HSE06 predicts that monoclinic SrGeS3 in C2/m has a computed bandgap energy of 3.0 eV.

HSE06 predicts that orthorhombic CsSmHgTe3 in Cmcm (remark: 4f levels left out) has a computed bandgap energy of 1.7 eV.

HSE06 predicts that triclinic C16H20N2O2 in P1 has a computed bandgap energy of 5.4 eV.

HSE06 predicts that monoclinic Y(OH)2Cl in P2_1/m has a computed bandgap energy of 6.2 eV.